Computed values

| formula | symmetry | functional | result |
|---|---|---|---|
| Sr2CdZnO2Se2 | P3m1 | r²SCAN | bulk modulus 60 GPa |
| Co4Pd3Ni3 | P3m1 | HSE06 | density of states within about 0.2 eV of the Fermi level 0.398 states/eV per atom; spin polarisation near the Fermi level -40.75 %; largest spin moment on one atom 2.225 μB |